PBE gives cubic sodium lithium scandium chloride (Na2LiScCl6) (#225) a formation energy of -1.9 eV/atom.
AM05 predicts that rhombohedral MgPbSSe (#160) has a formation energy of -0.9 eV/atom.
PW91 gives orthorhombic TiSi2O6 (#21) a formation energy of -2.8 eV/atom.
LDA gives α-MgH2 (P42/mnm) (remark: doubtful: it includes the strain energy of another functional's geometry) a formation energy of -0.3 eV/atom. In the lab, it shows a formation enthalpy of -0.2572 eV/atom (TiO2 type).
SevenNet-0 (machine-learned potential) gives a sheet of SnGeS2Se2 a formation energy of -0.3 eV/atom.
LDA gives alpha-GeSe (#62) a formation energy of -0.2 eV/atom. As measured, GeSe (Pnma) has a formation enthalpy of -0.26066 eV/atom (298.15 K).
PBE predicts that YScInN3 (P3m1) (remark: doubtful: it includes the strain energy of another functional's geometry) has a formation energy of -1.1 eV/atom.
PBEsol predicts that rhombohedral sodium fluoride (Na2F3) (#167) has a formation energy of -2.0 eV/atom.
PBE gives tetragonal Fe2Ni3Ag3 intermetallic (#99) a formation energy of 0.2 eV/atom.
PBE predicts that Cr3Mn3As2 (C2) has a formation energy of 0.0 eV/atom.
SevenNet-0 (machine-learned potential) predicts that BaTiO2 (R3m) has a formation energy of -2.3 eV/atom.
PBE predicts that rhombohedral TiZr2Al intermetallic (#166) has a formation energy of -0.2 eV/atom.